DFT results

Task: estimate the PBE result for AlIn3Ga4O12 [P-3m1] (remark: doubtful: the cell and its end members may not have kept one structure).
Answer: mixing enthalpy with respect to P63/mmc InGaO$_{3}$ and P63/mmc AlGaO$_{3}$ 24.90 meV/atom